Simulation summary

Q: What does r²SCAN+rVV10 give for BaPt (#194)?
A: The density is 9.24 g/cm³, the energy above competing phases is -31 meV/atom, the cohesive energy is 5.03 eV/atom and the states at Fermi level is 0.24 per eV per atom.

Q: What does r²SCAN+rVV10 give for F₄HP (#14)?
A: The lowest optical vibration at Γ is 24 cm⁻¹ and the highest vibration at Γ, with the longitudinal shift is 2632 cm⁻¹.

Q: What does r2SCAN meta-GGA give for Al₄GaN₅ (#156)?
A: The formation energy is -1.43 eV per atom.

Q: What does r2SCAN meta-GGA give for Ga₂Pd₆S₉ (#22)?
A: The density is 5.33 g/cm³, the energy above competing phases is 33 meV/atom and the cohesive energy is 3.87 eV/atom.

Q: What does r2SCAN meta-GGA give for HgAs2 (Pna21) (temperature: 300)?
A: The lattice thermal conductivity along c at 300 K by the Boltzmann equation in r2SCAN is 0.99 W/(m K).

Task: estimate the r2SCAN meta-GGA result for Al₁₂MgSc₃ (#229).
Answer: bulk modulus 89 GPa

Task: estimate the phonons at Γ and the response to a field (r²SCAN+rVV10) result for SrPo (Fm-3m) (temperature: 300, bands: hse06, carriers: electrons, doping: 19).
Answer: static permittivity, as AMSET was given it 11.0 and polar phonon's effective energy 18 meV

Task: estimate the r²SCAN+rVV10 result for the (110) surface of Al₄Bi₂InSb₃ (#5).
Answer: surface energy 0.69 J/m²